Calculated properties

When Mn2NiZn(110) surface (P4/mmm) (6.2 Å thick layer) is calculated with PBE, the specific surface energy is 1.51 J m⁻².
We ran r2SCAN+rVV10 on Ge2SiC(11-20) surface (P3m1) (8.8 Å thick layer) (remark: doubtful: it includes the strain energy of another functional's geometry) and found that its specific surface energy is 0.89 J m⁻².